Computed values

We ran r2SCAN+rVV10 on the reaction O-H* + SiCl4 → O-SiCl3* + HCl (first ligand exchange) on amorphous SiO2 with 4.1 OH per nm² (1.45 nm² cell) (remark: one patch of a glass that a learned potential made) and found that its new Si-O bond length in the product is 1.63 Å and its new H-O bond length in the product is 0.97 Å.